Calculated properties

Calculations on AlGaAsSb (space group #26) with N12-SX yield a computed energy band gap of 0.9 eV.
Calculations on Co<sub>3</sub>Si (space group #225) (on the lattice of Ru3Si) with TASK yield a computed energy band gap of 0.0 eV. Measurements on unstrained Co3Si (phase not stated) find a band gap of 0 eV (metallic, no gap).
With HSE06, we obtain for CoRh2Se4 (space group C2/m) a computed energy band gap of 0.0 eV.
With HSE06, we obtain for ordered Sr<sub>0.5</sub>Ca<sub>0.5</sub>O (space group #164) a computed energy band gap of 4.6 eV.